Simulation summary

## ordered Ge$_{0.125}$Si$_{0.875}$C [P3m1]
DFT (PBE) results
min. optical phonon freq. at Γ (imag. as negative): 97.95 cm⁻¹
ε$_{∞}$ (isotropic average): 7.229
n$_{avg}$ (long-wavelength limit, mean over directions): 2.689
refractive index difference n$_{e}$ − n$_{o}$: 0.062

## NiAs-type BaO, -0.5% biaxial strain parallel to (0001)
GW (G0W0 from PBEsol) results
calculated E$_{g}$: 3.70 eV
experiment: unstrained BaO (Fm-3m): band gap 3.9 eV

## ordered Cd$_{0.875}$Zn$_{0.125}$S$_{0.5}$Te$_{0.5}$ [R3m], uniaxially strained by +2% along [0001]
DFT (PBE) results
volume: 29.8 A^3/atom

## Ni5Au2 [C2/m]
EAM (force field) results
min. optical phonon freq. at Γ (imag. as negative): 72.48 cm⁻¹

## In$_{2}$GaP$_{3}$ [P3m1]
PET-OMat-S (machine-learned potential) results
bulk modulus B$_{0}$: 62 GPa

## CdZn7S8 [P3m1], +5.4% shear strain between [0001] and [1-100]
DFT (PBEsol) results
calculated minimum vertical band gap: 1.401 eV

## HfSnO$_{4}$ [Cmmm], uniaxially strained by -2% along [010]
DFT (PBEsol) results
maximum first-shell bond length around oxygen: 2.075 Å
mean ε$_{trans}$: 0.248 %

## B$_{2}$PSb [R3m], under 8 GPa
DFT (LDA) results
calculated E$_{g}$: 0.26 eV